Calculations on the aqueous cleavage of the Si-O bond of SiF2-O in the ring SiF2O(SiH2O)4 (a cluster model of SiO2) by HF with H3O⁺ (3 further explicit waters, etchant at 1 mol/L, its parts already together, associative path) with LC-ωPBE-D3(BJ)/SMD//B3LYP-D4 (remark: this method missed its lab check; the change with temperature is unreliable) yield a log10 of the Eyring rate per bond in s⁻¹ (80 °C, 1 mol/L of preassociated etchant) of 2.7.

Calculations on Ba5Ga5Sn (space group P-6m2) (relaxed using the r2SCAN functional) with r2SCAN yield a mean Fermi velocity of 4.86 ×10⁵ m/s.

With optB88-vdW//rev-vdW-DF2, we obtain for the reaction TiF* + H* → Ti* + HF* on N/Ti-terminated TiN(100) (remark: the same calculation in rev-vdW-DF2 missed its lab check; a structure isn't fully relaxed; freeing the products takes more than this barrier; a reactant or product has no intact minimum) an activation barrier from the separately adsorbed reactants of 2.14 eV.

Calculations on a C atom (bonded to H, O and 2 C) of intact adsorbed iPrOH on adsorbate-free Ru (0001) facet (adsorption density 0.99 nm⁻²) with r2SCAN ΔSCF on r2SCAN+rVV10 geometries (remark: not checked against measurements) yield a core-level C 1s binding-energy shift (relative to C bonded to H, O and 2 C in gaseous iPrOH, after adding the adsorbate-free surface's work function) of -0.92 eV, an initial-state part of the C 1s shift (relative to C bonded to H, O and 2 C in gaseous iPrOH, after adding the adsorbate-free surface's work function) of 1.66 eV and a final-state (screening) part of the C 1s shift (relative to C bonded to H, O and 2 C in gaseous iPrOH, after adding the adsorbate-free surface's work function) of -2.58 eV.

With r2SCAN on HSE06 geometries, we obtain for F substituting for O next to As substituting for Si in quartz (silicon(IV) oxide) (space group P3221) (charge +1, spin 1/2, about C1 symmetry, nucleus: Si with 4 O at 1.59 to 1.67 Å, 3.02 Å from the atom with the most spin) (remark: this charge is never the stable one) a net spin on the atom (in its Voronoi cell) of 0.000 electrons.

Calculations on the etch step HBr(g) → Br (on 1 Zr) + H (on 1 O) (HBr splitting its H-Br bond, starting over Zr and O) on fluorinated monoclinic ZrO2(-111), with 18.0 F per nm² (1.33 nm² cell) with r2SCAN+rVV10 (remark: a surface atom is also pulled from its site; the surface is metastable, as it has a lower form) yield a zero-point correction to the reaction energy (from the separated reactants to the product) of 0.16 eV.

With scalar-relativistic r2SCAN, we obtain for an isolated pair of neutral He and Hf atoms (lowest electronic state found, head-on collision, by centre-of-mass energy) (remark: not checked against measurements; lacks spin-orbit coupling, which matters here) a distance of closest approach (at 1 eV) of 1.730 Å, a distance of closest approach (at 3 eV) of 1.450 Å, a distance of closest approach (at 10 eV) of 1.177 Å, a distance of closest approach (at 30 eV) of 0.925 Å and a distance of closest approach (at 100 eV) of 0.662 Å.

With ωB97M-V//ωB97X-D3(BJ), we obtain for the gas-phase dissociative ionization e⁻ + Ge(CH2Ph)Cl3 → GeCl3 + CH2Ph⁺ + 2 e⁻ (remark: not checked against measurements) a thermochemical threshold energy at 0 K of 10.02 eV.

Calculations on the SbF3 + F⁺ + 2e⁻ channel in the electron ionization of gas-phase SbF4 with CCSD(T)//ωB97X-D3(BJ) (remark: not checked against measurements) yield a thermochemical threshold energy at 0 K of 19.02 eV.

With transition-state theory on optB88-vdW//r2SCAN+rVV10, we obtain for the reaction [C2H5O]* + Ru(tmm)(CO)3 → [C2H5O]Ru(tmm)(CO)2* + CO (Ru(tmm)(CO)3 = tricarbonyl(trimethylenemethane)ruthenium) at a full inhibitor layer of ethanol (bound by EtOH + OH* → C2H5O* + H2O; 4.7 per nm²) on a-Ta2O5 (4.7 OH/nm²) (supercell area 1.27 nm², p_gas = 10 Pa) (remark: not checked against measurements; from a constrained structure, not a true saddle; one patch of a glass that a learned potential made; the slab has a lower form; the true top may be higher; with estimated vibrations) a Arrhenius activation energy of the reaction from the adsorbed state (250 °C) of 2.08 eV, a log10 of the rate constant of the reaction from the adsorbed state in s⁻¹ (250 °C) of -7.3 and a log10 of the reaction probability per collision (250 °C) of -19.5.

Calculations on the reaction O-H* + Hf(OiPr)4 → O-Hf(OiPr)3* + iPrOH (Hf(OiPr)4 = tetraisopropoxohafnium) on wurtzite CoO(0001) with 5.7 bridging OH per nm² (a model of cobalt's native oxide) (1.40 nm² cell) with r2SCAN+rVV10 yield a H-O distance at the transition state (a bond that the reaction forms) of 1.14 Å, a Hf-O distance at the transition state (a bond that the reaction forms) of 2.20 Å, a O-H distance at the transition state (a bond that the reaction breaks) of 1.30 Å, a Hf-O distance at the transition state (a bond that the reaction breaks) of 2.20 Å, a lower bound on the transition state's imaginary frequency of 774 cm-1 and a zero-point correction to the transition-state energy (relative to the separated reactants) of -0.06 eV.

With r2SCAN, we obtain for the 36 In atoms in amorphous ternary oxide containing indium and zinc in a mole ratio of 1 to 1 (melt-quench model no. 2, without defects) (remark: not checked against measurements; a learned potential made the glass) a mean initial-state In 1s binding-energy shift (of the 17 bonded to 5 O, relative to the mean of all) of 0.12 eV and a mean initial-state In 1s binding-energy shift (of the 17 bonded to 6 O, relative to the mean of all) of -0.14 eV.

With PBEsol, we obtain for Be-Hf co-doped h-BN-like AlN (16.7% Be, 16.7% Hf of cation sites), constrained to be planar (zero pressure, one Al32Be8Hf8N48 SQS) (remark: not checked against measurements) an energy relative to the wurtzite phase of 131.5 meV per formula unit.

Calculations on gaseous Ir(NMe2)3 (name: tris(dimethylamido)iridium) with ωB97M-V//ωB97X-D3(BJ) yield a change in the cation's energy on relaxing from the neutral's geometry of -0.04 eV.

With ωB97M-V/SMD//B3LYP-D4, we obtain for splitting of SiF3–CH3 (a cluster mimicking low-k organosilica) at the Si–C bond by HF under aqueous conditions (1 further explicit water, etchant at 1 mol/L, associative path) (remark: this method missed its lab check) a Gibbs energy of the reactant complex relative to the separated reactants (25 °C) of 27.0 kJ/mol, a Gibbs energy of the intermediate relative to the separated reactants (adduct, 25 °C) of 49.4 kJ/mol, a Gibbs energy of the second transition state relative to the separated reactants (Si-O forms, Si-C breaks and H transfer, 25 °C) of 145.9 kJ/mol and a Gibbs energy of the product complex relative to the separated reactants (25 °C) of -57.4 kJ/mol.

Calculations on Zr substituting for Ge in cristobalite-like germanium(IV) selenide (space group I-42d) with DD-RSH-CAM (remark: less sure for a partly filled d or f shell; a charge may not be stable) yield a transition level above valence band (+2/0) of 0.15 eV and a transition level below conduction band (+2/0) of 2.72 eV.